[scalar-relativistic MP2] isolated neutral Ne–Fe atom pair, ΔE = E_pair − ΣE_atom, lowest electronic state identified (remark: not checked against measurements): interaction energy ΔE_int at 0.45 Å = 719.4 eV, interaction energy ΔE_int at 0.5 Å = 514.3 eV, interaction energy ΔE_int at 0.6 Å = 282.8 eV, interaction energy ΔE_int at 0.7 Å = 169.7 eV, interaction energy ΔE_int at 0.8 Å = 107.7 eV, interaction energy ΔE_int at 0.9 Å = 69.29 eV
[scalar-relativistic r2SCAN] isolated neutral C–Tc atom pair, ΔE = E_pair − ΣE_atom, lowest electronic state identified (remark: not checked against measurements; r2SCAN's free Tc atom has a configuration that isn't the lowest in CCSD(T)): interaction energy ΔE_int at 0.7 Å = 177.4 eV, interaction energy ΔE_int at 0.8 Å = 100.6 eV, interaction energy ΔE_int at 0.9 Å = 54.52 eV, interaction energy ΔE_int at 1 Å = 28.00 eV, interaction energy ΔE_int at 1.1 Å = 12.79 eV, interaction energy ΔE_int at 1.2 Å = 3.986 eV
[scalar-relativistic ωB97M-V] isolated neutral Li–Ne atom pair, ΔE = E_pair − ΣE_atom, lowest electronic state identified (remark: not checked against measurements): interaction energy ΔE_int at 0.6 Å = 71.61 eV, interaction energy ΔE_int at 0.7 Å = 43.97 eV, interaction energy ΔE_int at 0.8 Å = 26.48 eV, interaction energy ΔE_int at 0.9 Å = 15.87 eV, interaction energy ΔE_int at 1 Å = 9.521 eV, interaction energy ΔE_int at 1.1 Å = 5.736 eV
[scalar-relativistic PBE0] isolated neutral Rb–Te atom pair, ΔE = E_pair − ΣE_atom, lowest electronic state identified (remark: not checked against measurements): interaction energy ΔE_int at 0.7 Å = 974.3 eV, interaction energy ΔE_int at 0.8 Å = 592.0 eV, interaction energy ΔE_int at 0.9 Å = 372.2 eV, interaction energy ΔE_int at 1 Å = 244.4 eV, interaction energy ΔE_int at 1.1 Å = 165.9 eV, interaction energy ΔE_int at 1.2 Å = 114.8 eV
[scalar-relativistic MP2] isolated neutral Mn–Lu atom pair, ΔE = E_pair − ΣE_atom, lowest electronic state identified (remark: not checked against measurements; less sure, as one determinant describes the pair poorly; far from CCSD(T), as second order isn't enough): interaction energy ΔE_int at 1.6 Å = 3.384 eV, interaction energy ΔE_int at 1.8 Å = 0.891 eV
[scalar-relativistic Hartree-Fock] isolated neutral Fe–Ta atom pair, ΔE = E_pair − ΣE_atom, lowest electronic state identified (remark: not checked against measurements; lacks spin-orbit coupling, which matters here): interaction energy ΔE_int at 1.6 Å = 10.07 eV, interaction energy ΔE_int at 1.8 Å = 5.330 eV
[scalar-relativistic Hartree-Fock] isolated neutral Si–As atom pair, ΔE = E_pair − ΣE_atom, lowest electronic state identified (remark: not checked against measurements): interaction energy ΔE_int at 0.2 Å = 8787.0 eV, interaction energy ΔE_int at 0.25 Å = 5499.2 eV, interaction energy ΔE_int at 0.3 Å = 3580.5 eV, interaction energy ΔE_int at 0.35 Å = 2418.2 eV, interaction energy ΔE_int at 0.4 Å = 1701.1 eV, interaction energy ΔE_int at 0.45 Å = 1242.0 eV
[scalar-relativistic ωB97M-V] an isolated pair of neutral Li and Bi atoms, lowest electronic state found, relative to the separate atoms (remark: not checked against measurements; lacks spin-orbit coupling, which matters here): interaction energy ΔE_int at 0.7 Å = 163.2 eV, interaction energy ΔE_int at 0.8 Å = 102.8 eV, interaction energy ΔE_int at 0.9 Å = 65.76 eV, interaction energy ΔE_int at 1 Å = 42.86 eV, interaction energy ΔE_int at 1.1 Å = 28.51 eV, interaction energy ΔE_int at 1.2 Å = 19.30 eV
[scalar-relativistic PBE0] isolated neutral B–Mo atom pair, ΔE = E_pair − ΣE_atom, lowest electronic state identified (remark: not checked against measurements): interaction energy ΔE_int at 1.5 Å = -0.299 eV, interaction energy ΔE_int at 1.6 Å = -1.300 eV
[scalar-relativistic PBE0] an isolated pair of neutral N and Ba atoms, lowest electronic state found, relative to the separate atoms (remark: not checked against measurements): interaction energy ΔE_int at 0.2 Å = 7167.0 eV, interaction energy ΔE_int at 0.25 Å = 4416.1 eV, interaction energy ΔE_int at 0.3 Å = 2913.4 eV, interaction energy ΔE_int at 0.35 Å = 2030.0 eV, interaction energy ΔE_int at 0.4 Å = 1458.8 eV, interaction energy ΔE_int at 0.45 Å = 1062.2 eV
[scalar-relativistic LDA] an isolated pair of neutral Mg and Ta atoms, lowest electronic state found, relative to the separate atoms (remark: not checked against measurements; lacks spin-orbit coupling, which matters here): interaction energy ΔE_int at 0.9 Å = 158.3 eV, interaction energy ΔE_int at 1 Å = 104.8 eV, interaction energy ΔE_int at 1.1 Å = 69.10 eV, interaction energy ΔE_int at 1.2 Å = 45.64 eV, interaction energy ΔE_int at 1.3 Å = 30.37 eV, interaction energy ΔE_int at 1.4 Å = 20.41 eV
[scalar-relativistic r2SCAN] isolated neutral He–Xe atom pair, ΔE = E_pair − ΣE_atom, lowest electronic state identified (remark: this method missed its lab check on noble gases' repulsion below 80 eV): interaction energy ΔE_int at 0.1 Å = 7222.6 eV, interaction energy ΔE_int at 0.125 Å = 5005.2 eV, interaction energy ΔE_int at 0.15 Å = 3669.4 eV, interaction energy ΔE_int at 0.2 Å = 2196.7 eV, interaction energy ΔE_int at 0.25 Å = 1411.6 eV, interaction energy ΔE_int at 0.3 Å = 945.6 eV
[scalar-relativistic Hartree-Fock] isolated neutral Sn–Hg atom pair, ΔE = E_pair − ΣE_atom, lowest electronic state identified (remark: not checked against measurements): interaction energy ΔE_int at 2.6 Å = 0.307 eV
[scalar-relativistic MP2] isolated neutral Be–Ar atom pair, ΔE = E_pair − ΣE_atom, lowest electronic state identified (remark: not checked against measurements): interaction energy ΔE_int at 0.3 Å = 809.7 eV, interaction energy ΔE_int at 0.35 Å = 568.4 eV, interaction energy ΔE_int at 0.4 Å = 409.5 eV, interaction energy ΔE_int at 0.45 Å = 303.2 eV, interaction energy ΔE_int at 0.5 Å = 231.2 eV, interaction energy ΔE_int at 0.6 Å = 145.9 eV
[scalar-relativistic Hartree-Fock] isolated neutral V–I atom pair, ΔE = E_pair − ΣE_atom, lowest electronic state identified (remark: not checked against measurements): interaction energy ΔE_int at 0.3 Å = 7822.2 eV, interaction energy ΔE_int at 0.35 Å = 5289.6 eV, interaction energy ΔE_int at 0.4 Å = 3724.8 eV, interaction energy ΔE_int at 0.45 Å = 2711.0 eV, interaction energy ΔE_int at 0.5 Å = 1997.2 eV, interaction energy ΔE_int at 0.6 Å = 1096.5 eV
[scalar-relativistic Hartree-Fock] isolated neutral Na–Ca atom pair, ΔE = E_pair − ΣE_atom, lowest electronic state identified (remark: not checked against measurements): interaction energy ΔE_int at 2.6 Å = 1.172 eV, interaction energy ΔE_int at 2.8 Å = 0.702 eV, interaction energy ΔE_int at 3 Å = 0.381 eV, interaction energy ΔE_int at 3.25 Å = 0.136 eV
[scalar-relativistic LDA] isolated neutral Y–Sn atom pair, ΔE = E_pair − ΣE_atom, lowest electronic state identified (remark: not checked against measurements): interaction energy ΔE_int at 0.3 Å = 11380.5 eV, interaction energy ΔE_int at 0.35 Å = 7812.0 eV, interaction energy ΔE_int at 0.4 Å = 5398.6 eV, interaction energy ΔE_int at 0.45 Å = 3829.0 eV, interaction energy ΔE_int at 0.5 Å = 2813.3 eV, interaction energy ΔE_int at 0.6 Å = 1625.1 eV
[scalar-relativistic CCSD(T)] isolated neutral F–Br atom pair, ΔE = E_pair − ΣE_atom, lowest electronic state identified (remark: not checked against measurements): interaction energy ΔE_int at 0.15 Å = 10464.2 eV, interaction energy ΔE_int at 0.2 Å = 6060.3 eV, interaction energy ΔE_int at 0.25 Å = 3889.7 eV, interaction energy ΔE_int at 0.3 Å = 2562.6 eV, interaction energy ΔE_int at 0.35 Å = 1740.5 eV, interaction energy ΔE_int at 0.4 Å = 1218.8 eV
[scalar-relativistic ωB97M-V] isolated neutral Sr–Mo atom pair, ΔE = E_pair − ΣE_atom, lowest electronic state identified (remark: not checked against measurements; the basis may hold a barely bound electron too tightly): interaction energy ΔE_int at 0.35 Å = 6579.4 eV
[scalar-relativistic r2SCAN] an isolated pair of neutral Li and Cs atoms, lowest electronic state found, relative to the separate atoms (remark: not checked against measurements): interaction energy ΔE_int at 0.8 Å = 100.3 eV, interaction energy ΔE_int at 0.9 Å = 68.57 eV, interaction energy ΔE_int at 1 Å = 48.57 eV, interaction energy ΔE_int at 1.1 Å = 35.10 eV, interaction energy ΔE_int at 1.2 Å = 25.55 eV, interaction energy ΔE_int at 1.3 Å = 18.60 eV
[scalar-relativistic MP2] an isolated pair of neutral P and Zn atoms, lowest electronic state found, relative to the separate atoms (remark: not checked against measurements): interaction energy ΔE_int at 0.5 Å = 877.6 eV, interaction energy ΔE_int at 0.6 Å = 505.4 eV, interaction energy ΔE_int at 0.7 Å = 284.0 eV, interaction energy ΔE_int at 0.8 Å = 164.2 eV, interaction energy ΔE_int at 0.9 Å = 99.59 eV, interaction energy ΔE_int at 1 Å = 63.26 eV
[scalar-relativistic Hartree-Fock] isolated neutral Ni–I atom pair, ΔE = E_pair − ΣE_atom, lowest electronic state identified (remark: not checked against measurements): interaction energy ΔE_int at 0.7 Å = 695.1 eV, interaction energy ΔE_int at 0.8 Å = 429.1 eV, interaction energy ΔE_int at 0.9 Å = 265.2 eV, interaction energy ΔE_int at 1 Å = 162.8 eV, interaction energy ΔE_int at 1.1 Å = 102.1 eV, interaction energy ΔE_int at 1.2 Å = 65.99 eV
[scalar-relativistic MP2] an isolated pair of neutral He and Ca atoms, lowest electronic state found, relative to the separate atoms (remark: not checked against measurements): interaction energy ΔE_int at 1.2 Å = 9.136 eV, interaction energy ΔE_int at 1.3 Å = 6.355 eV, interaction energy ΔE_int at 1.4 Å = 4.443 eV, interaction energy ΔE_int at 1.5 Å = 3.146 eV, interaction energy ΔE_int at 1.6 Å = 2.275 eV, interaction energy ΔE_int at 1.8 Å = 1.299 eV
[scalar-relativistic LDA] isolated neutral Ge–Cs atom pair, ΔE = E_pair − ΣE_atom, lowest electronic state identified (remark: not checked against measurements): interaction energy ΔE_int at 0.7 Å = 837.3 eV, interaction energy ΔE_int at 0.8 Å = 507.1 eV, interaction energy ΔE_int at 0.9 Å = 312.9 eV, interaction energy ΔE_int at 1 Å = 200.4 eV, interaction energy ΔE_int at 1.1 Å = 133.0 eV, interaction energy ΔE_int at 1.2 Å = 90.32 eV
[scalar-relativistic Hartree-Fock] isolated neutral Sb–La atom pair, ΔE = E_pair − ΣE_atom, lowest electronic state identified (remark: not checked against measurements): interaction energy ΔE_int at 1.4 Å = 77.23 eV, interaction energy ΔE_int at 1.5 Å = 54.86 eV, interaction energy ΔE_int at 1.6 Å = 38.76 eV, interaction energy ΔE_int at 1.8 Å = 19.27 eV, interaction energy ΔE_int at 2 Å = 8.808 eV, interaction energy ΔE_int at 2.2 Å = 3.567 eV
[scalar-relativistic MP2] isolated neutral Na–Sr atom pair, ΔE = E_pair − ΣE_atom, lowest electronic state identified (remark: not checked against measurements): interaction energy ΔE_int at 0.3 Å = 3282.5 eV, interaction energy ΔE_int at 0.35 Å = 2237.9 eV, interaction energy ΔE_int at 0.4 Å = 1588.9 eV, interaction energy ΔE_int at 0.45 Å = 1169.4 eV, interaction energy ΔE_int at 0.5 Å = 882.8 eV, interaction energy ΔE_int at 0.6 Å = 511.7 eV
[scalar-relativistic PBE0] isolated neutral K–Rb atom pair, ΔE = E_pair − ΣE_atom, lowest electronic state identified (remark: not checked against measurements): interaction energy ΔE_int at 3.25 Å = -0.158 eV, interaction energy ΔE_int at 3.5 Å = -0.331 eV
[scalar-relativistic ωB97M-V] isolated neutral Cl–Pt atom pair, ΔE = E_pair − ΣE_atom, lowest electronic state identified (remark: not checked against measurements): interaction energy ΔE_int at 0.3 Å = 7715.6 eV, interaction energy ΔE_int at 0.35 Å = 5179.4 eV, interaction energy ΔE_int at 0.4 Å = 3587.7 eV, interaction energy ΔE_int at 0.45 Å = 2534.4 eV, interaction energy ΔE_int at 0.5 Å = 1830.1 eV, interaction energy ΔE_int at 0.6 Å = 1019.7 eV
[scalar-relativistic PBE0] isolated neutral Ru–Tl atom pair, ΔE = E_pair − ΣE_atom, lowest electronic state identified (remark: not checked against measurements; lacks spin-orbit coupling, which matters here): interaction energy ΔE_int at 1.1 Å = 186.2 eV, interaction energy ΔE_int at 1.2 Å = 122.0 eV, interaction energy ΔE_int at 1.3 Å = 80.32 eV, interaction energy ΔE_int at 1.4 Å = 52.87 eV, interaction energy ΔE_int at 1.5 Å = 34.69 eV, interaction energy ΔE_int at 1.6 Å = 22.56 eV
[scalar-relativistic LDA] isolated neutral Mg–Ar atom pair, ΔE = E_pair − ΣE_atom, lowest electronic state identified (remark: not checked against measurements): interaction energy ΔE_int at 0.125 Å = 10880.5 eV, interaction energy ΔE_int at 0.15 Å = 7969.4 eV, interaction energy ΔE_int at 0.2 Å = 4627.5 eV, interaction energy ΔE_int at 0.25 Å = 2906.4 eV, interaction energy ΔE_int at 0.3 Å = 1955.6 eV, interaction energy ΔE_int at 0.35 Å = 1398.0 eV
[scalar-relativistic ωB97M-V] isolated neutral Zr–Sb atom pair, ΔE = E_pair − ΣE_atom, lowest electronic state identified (remark: not checked against measurements): interaction energy ΔE_int at 0.8 Å = 601.7 eV, interaction energy ΔE_int at 0.9 Å = 374.8 eV, interaction energy ΔE_int at 1 Å = 243.9 eV, interaction energy ΔE_int at 1.1 Å = 163.4 eV, interaction energy ΔE_int at 1.2 Å = 110.9 eV, interaction energy ΔE_int at 1.3 Å = 75.30 eV
[scalar-relativistic MP2] an isolated pair of neutral Na and Si atoms, lowest electronic state found, relative to the separate atoms (remark: not checked against measurements): interaction energy ΔE_int at 0.1 Å = 11450.7 eV, interaction energy ΔE_int at 0.125 Å = 8042.3 eV, interaction energy ΔE_int at 0.15 Å = 5943.5 eV, interaction energy ΔE_int at 0.2 Å = 3535.5 eV, interaction energy ΔE_int at 0.25 Å = 2234.7 eV, interaction energy ΔE_int at 0.3 Å = 1479.4 eV